Relaxed structures from a DFT study of C at the Σ5 (210)[001] symmetric tilt grain boundary in bcc W

They can include metastable forms and reference structures, such as a clean host or a free molecule. Learned potentials proposed many of the starting structures, and made any amorphous part.

A slab (1 C and 146 W atoms), relaxed in r2SCAN with the first 21 atoms held:
147
Lattice="12.676 0 0 0 7.0861 0 0 0 38.6" pbc="T T F"
W 5.509 6.376 17.733
W 2.324 6.441 17.822
W 8.72 6.402 17.778
W 11.882 6.481 17.849
W 0.792 4.147 18.247
W 3.969 4.187 18.225
W 7.107 4.219 18.223
W 10.26 4.182 18.231
W 5.672 1.766 18.973
W 8.247 1.747 19.135
W 3.168 1.678 19.284
W 10.762 1.746 19.426
W 0.662 1.762 19.589
W 5.533 4.149 20.318
W 2.357 4.187 20.337
W 8.745 4.184 20.334
W 11.898 4.22 20.34
W 4.002 6.439 20.74
W 7.122 6.482 20.714
W 0.82 6.38 20.831
W 10.286 6.406 20.784
W 2.315 4.889 6.497
W 11.897 4.889 6.499
W 0.768 2.866 7.104
W 3.87 2.884 7.123
W 10.345 2.884 7.126
W 7.111 2.753 7.166
W 2.369 0.749 7.742
W 5.526 0.806 7.741
W 8.691 0.805 7.744
W 11.845 0.75 7.747
W 0.769 5.676 8.385
W 3.94 5.684 8.373
W 10.276 5.684 8.377
W 7.108 5.755 8.456
W 5.527 3.578 9.097
W 8.689 3.577 9.101
W 2.354 3.546 9.159
W 11.86 3.547 9.162
W 0.769 1.4 9.837
W 3.947 1.423 9.826
W 7.109 1.433 9.847
W 10.268 1.423 9.831
W 5.531 6.385 10.514
W 8.686 6.384 10.518
W 2.364 6.38 10.55
W 11.849 6.38 10.556
W 3.946 4.268 11.245
W 0.768 4.273 11.271
W 7.109 4.262 11.251
W 10.27 4.268 11.254
W 5.521 2.14 11.943
W 8.697 2.14 11.949
W 2.348 2.136 11.965
W 11.865 2.138 11.97
W 7.112 0.011 12.647
W 0.766 0.018 12.689
W 3.929 0.014 12.656
W 10.286 0.016 12.669
W 2.349 4.984 13.395
W 5.522 4.988 13.37
W 8.697 4.989 13.38
W 11.864 4.984 13.402
W 3.935 2.858 14.046
W 7.109 2.859 14.032
W 0.768 2.858 14.088
W 10.279 2.86 14.067
W 2.342 0.714 14.797
W 5.521 0.712 14.758
W 8.703 0.714 14.775
W 11.864 0.719 14.816
W 3.937 5.699 15.516
W 7.11 5.695 15.503
W 10.28 5.708 15.538
W 0.767 5.718 15.569
W 5.536 3.55 16.149
W 2.37 3.56 16.175
W 8.676 3.562 16.162
W 11.854 3.561 16.184
W 3.955 1.411 16.802
W 7.11 1.4 16.758
W 10.23 1.431 16.883
W 0.779 1.456 16.979
W 5.546 1.457 21.583
W 8.776 1.433 21.679
W 2.372 1.415 21.765
W 11.896 1.403 21.802
W 0.791 3.551 22.414
W 3.956 3.564 22.391
W 7.149 3.561 22.374
W 10.33 3.564 22.404
W 2.389 5.701 23.044
W 5.56 5.719 22.994
W 8.725 5.71 23.022
W 11.895 5.699 23.059
W 7.14 0.721 23.745
W 0.805 0.717 23.81
W 3.983 0.717 23.762
W 10.304 0.716 23.786
W 2.39 2.861 24.523
W 5.559 2.857 24.473
W 8.726 2.86 24.494
W 11.895 2.863 24.534
W 0.806 4.989 25.191
W 3.976 4.988 25.171
W 7.14 4.984 25.15
W 10.309 4.991 25.185
W 2.393 0.016 25.904
W 5.562 0.024 25.87
W 8.72 0.019 25.882
W 11.894 0.018 25.924
W 0.805 2.148 26.634
W 3.975 2.138 26.604
W 7.143 2.146 26.593
W 10.307 2.139 26.613
W 2.384 4.272 27.319
W 5.553 4.26 27.276
W 8.729 4.274 27.299
W 11.9 4.271 27.329
W 0.8 6.386 28.043
W 3.949 6.396 28.011
W 7.156 6.396 27.968
W 10.323 6.39 28.04
W 2.38 1.429 28.743
W 5.555 1.406 28.749
W 8.733 1.413 28.732
W 11.903 1.436 28.759
W 3.953 3.528 29.427
W 7.159 3.535 29.406
W 10.311 3.551 29.423
W 0.8 3.597 29.481
W 5.558 5.641 30.006
W 2.383 5.723 30.174
W 8.723 5.699 30.162
W 11.909 5.717 30.189
W 0.821 0.82 30.814
W 10.311 0.796 30.84
W 4.034 0.737 30.936
W 7.089 0.698 30.911
W 2.453 2.892 31.464
W 8.677 2.887 31.487
W 11.82 2.906 31.461
W 5.596 2.963 31.491
W 4.122 5.057 32.047
C 5.576 6.647 32.002
W 10.198 4.913 32.072
W 7.063 5.064 32.079

A slab (1 C and 145 W atoms), relaxed in r2SCAN with the first 21 atoms held:
146
Lattice="12.676 0 0 0 7.0861 0 0 0 38.6" pbc="T T F"
W 5.509 6.376 17.733
W 2.324 6.441 17.822
W 8.72 6.402 17.778
W 11.882 6.481 17.849
W 0.792 4.147 18.247
W 3.969 4.187 18.225
W 7.107 4.219 18.223
W 10.26 4.182 18.231
W 5.672 1.766 18.973
W 8.247 1.747 19.135
W 3.168 1.678 19.284
W 10.762 1.746 19.426
W 0.662 1.762 19.589
W 5.533 4.149 20.318
W 2.357 4.187 20.337
W 8.745 4.184 20.334
W 11.898 4.22 20.34
W 4.002 6.439 20.74
W 7.122 6.482 20.714
W 0.82 6.38 20.831
W 10.286 6.406 20.784
W 11.799 4.921 6.487
W 10.344 2.886 7.13
W 0.791 2.996 7.102
W 7.095 2.75 7.169
W 3.823 2.925 7.182
C 2.403 4.477 7.276
W 8.683 0.793 7.742
W 11.889 0.776 7.728
W 2.348 0.836 7.777
W 5.504 0.792 7.754
W 0.81 5.672 8.301
W 3.866 5.675 8.338
W 10.281 5.683 8.362
W 7.092 5.755 8.449
W 5.513 3.579 9.093
W 8.681 3.576 9.1
W 11.873 3.567 9.14
W 2.351 3.513 9.27
W 0.759 1.401 9.83
W 3.953 1.407 9.842
W 7.102 1.427 9.842
W 10.27 1.422 9.819
W 2.36 6.372 10.538
W 5.526 6.38 10.511
W 8.681 6.387 10.518
W 11.854 6.38 10.533
W 7.106 4.262 11.242
W 10.268 4.271 11.245
W 0.756 4.281 11.28
W 3.952 4.27 11.26
W 5.522 2.135 11.948
W 8.696 2.14 11.943
W 2.345 2.127 11.98
W 11.857 2.138 11.966
W 7.112 0.008 12.645
W 0.762 0.02 12.683
W 3.928 0.009 12.66
W 10.283 0.016 12.664
W 2.346 4.984 13.401
W 5.525 4.988 13.374
W 8.697 4.987 13.375
W 11.858 4.987 13.401
W 7.111 2.857 14.03
W 0.764 2.859 14.088
W 3.935 2.857 14.05
W 10.277 2.859 14.064
W 2.34 0.712 14.8
W 5.522 0.711 14.76
W 8.703 0.712 14.772
W 11.863 0.719 14.812
W 3.937 5.699 15.52
W 7.109 5.695 15.501
W 10.28 5.707 15.535
W 0.764 5.719 15.57
W 5.536 3.549 16.151
W 2.369 3.559 16.176
W 8.675 3.561 16.161
W 11.853 3.562 16.183
W 3.955 1.412 16.801
W 7.11 1.399 16.758
W 10.229 1.431 16.882
W 0.777 1.457 16.978
W 5.547 1.456 21.582
W 8.775 1.431 21.677
W 2.374 1.413 21.764
W 11.896 1.402 21.804
W 0.793 3.549 22.413
W 3.957 3.562 22.39
W 7.148 3.559 22.375
W 10.329 3.561 22.403
W 2.391 5.7 23.046
W 5.56 5.717 22.993
W 8.724 5.708 23.024
W 11.895 5.696 23.058
W 7.14 0.718 23.747
W 0.807 0.714 23.807
W 3.986 0.714 23.764
W 10.302 0.712 23.785
W 2.392 2.858 24.518
W 5.559 2.857 24.474
W 8.726 2.857 24.492
W 11.895 2.861 24.534
W 0.806 4.986 25.187
W 3.978 4.985 25.173
W 7.14 4.979 25.154
W 10.308 4.987 25.183
W 2.397 0.014 25.908
W 5.563 0.016 25.875
W 8.717 0.015 25.89
W 11.894 0.014 25.918
W 0.807 2.142 26.627
W 3.98 2.133 26.604
W 7.141 2.138 26.593
W 10.305 2.133 26.611
W 2.388 4.268 27.312
W 5.557 4.266 27.293
W 8.725 4.267 27.299
W 11.9 4.268 27.319
W 0.806 6.381 28.035
W 3.966 6.38 28.029
W 7.14 6.377 27.98
W 10.319 6.381 28.037
W 2.385 1.427 28.741
W 5.556 1.403 28.735
W 8.727 1.404 28.74
W 11.903 1.427 28.747
W 3.974 3.547 29.415
W 7.142 3.537 29.396
W 10.311 3.546 29.419
W 0.805 3.591 29.458
W 2.375 5.71 30.173
W 5.562 5.677 30.165
W 8.722 5.678 30.167
W 11.91 5.71 30.176
W 7.143 0.737 30.816
W 0.804 0.816 30.814
W 3.945 0.763 30.844
W 10.34 0.763 30.852
W 2.449 2.9 31.448
W 11.838 2.901 31.45
W 5.579 2.866 31.482
W 8.706 2.867 31.485
W 7.14 4.794 32.106
W 4.056 4.934 32.057
W 10.23 4.934 32.06

A slab (1 C and 146 W atoms), relaxed in r2SCAN with the first 21 atoms held:
147
Lattice="12.676 0 0 0 7.0861 0 0 0 38.6" pbc="T T F"
W 5.509 6.376 17.733
W 2.324 6.441 17.822
W 8.72 6.402 17.778
W 11.882 6.481 17.849
W 0.792 4.147 18.247
W 3.969 4.187 18.225
W 7.107 4.219 18.223
W 10.26 4.182 18.231
W 5.672 1.766 18.973
W 8.247 1.747 19.135
W 3.168 1.678 19.284
W 10.762 1.746 19.426
W 0.662 1.762 19.589
W 5.533 4.149 20.318
W 2.357 4.187 20.337
W 8.745 4.184 20.334
W 11.898 4.22 20.34
W 4.002 6.439 20.74
W 7.122 6.482 20.714
W 0.82 6.38 20.831
W 10.286 6.406 20.784
W 2.167 4.935 6.458
W 11.958 4.927 6.508
W 0.792 2.839 7.109
W 10.326 2.887 7.115
W 3.937 3.031 7.074
W 6.998 2.947 7.171
C 5.566 4.489 7.27
W 2.416 0.737 7.712
W 11.831 0.759 7.712
W 8.68 0.8 7.753
W 5.523 0.864 7.761
W 3.999 5.691 8.305
W 7.05 5.697 8.34
W 0.765 5.69 8.423
W 10.252 5.715 8.391
W 11.858 3.546 9.147
W 2.37 3.563 9.131
W 8.685 3.592 9.101
W 5.525 3.515 9.258
W 0.771 1.406 9.822
W 3.931 1.409 9.812
W 7.127 1.41 9.83
W 10.267 1.424 9.82
W 5.532 6.375 10.507
W 8.692 6.379 10.523
W 11.847 6.387 10.545
W 2.361 6.383 10.553
W 0.766 4.274 11.264
W 3.928 4.279 11.264
W 7.123 4.273 11.256
W 10.272 4.269 11.251
W 8.7 2.142 11.948
W 2.344 2.14 11.957
W 5.523 2.124 11.962
W 11.865 2.138 11.957
W 7.116 0.011 12.649
W 0.767 0.018 12.686
W 3.929 0.016 12.653
W 10.286 0.016 12.664
W 2.345 4.984 13.398
W 5.522 4.988 13.377
W 8.703 4.989 13.388
W 11.866 4.985 13.394
W 3.934 2.857 14.049
W 7.11 2.86 14.033
W 0.767 2.858 14.085
W 10.281 2.858 14.064
W 2.342 0.715 14.793
W 5.521 0.708 14.762
W 8.703 0.715 14.774
W 11.865 0.719 14.815
W 3.936 5.699 15.517
W 7.112 5.695 15.507
W 10.282 5.709 15.536
W 0.767 5.716 15.567
W 5.537 3.548 16.149
W 2.368 3.558 16.177
W 8.678 3.559 16.163
W 11.855 3.563 16.182
W 3.955 1.411 16.803
W 7.112 1.4 16.758
W 10.231 1.429 16.882
W 0.779 1.455 16.978
W 5.547 1.457 21.583
W 8.775 1.432 21.677
W 2.373 1.414 21.765
W 11.896 1.403 21.804
W 0.793 3.55 22.413
W 3.957 3.564 22.391
W 7.148 3.56 22.375
W 10.329 3.563 22.403
W 2.391 5.702 23.046
W 5.56 5.719 22.993
W 8.724 5.71 23.025
W 11.895 5.698 23.059
W 7.14 0.721 23.747
W 0.807 0.716 23.808
W 3.986 0.717 23.765
W 10.302 0.715 23.786
W 2.392 2.861 24.519
W 5.559 2.86 24.475
W 8.725 2.859 24.493
W 11.895 2.864 24.534
W 0.806 4.989 25.188
W 3.978 4.988 25.174
W 7.14 4.982 25.154
W 10.308 4.99 25.184
W 2.397 0.018 25.909
W 5.563 0.02 25.876
W 8.717 0.019 25.89
W 11.894 0.017 25.918
W 0.806 2.146 26.627
W 3.979 2.137 26.605
W 7.141 2.141 26.594
W 10.305 2.137 26.611
W 2.387 4.272 27.313
W 5.557 4.27 27.294
W 8.725 4.271 27.3
W 11.9 4.272 27.32
W 0.806 6.385 28.035
W 3.965 6.385 28.031
W 7.14 6.382 27.98
W 10.319 6.385 28.038
W 2.384 1.432 28.742
W 5.556 1.408 28.736
W 8.726 1.408 28.741
W 11.903 1.432 28.747
W 7.141 3.542 29.397
W 3.974 3.552 29.416
W 10.311 3.551 29.42
W 0.805 3.596 29.459
W 2.375 5.715 30.174
W 5.562 5.682 30.166
W 8.722 5.683 30.168
W 11.91 5.715 30.177
W 7.143 0.742 30.817
W 0.803 0.822 30.815
W 3.944 0.768 30.845
W 10.34 0.768 30.853
W 2.448 2.906 31.449
W 5.578 2.871 31.483
W 8.705 2.872 31.486
W 11.838 2.906 31.451
W 7.14 4.799 32.107
W 4.056 4.94 32.059
W 10.23 4.94 32.061
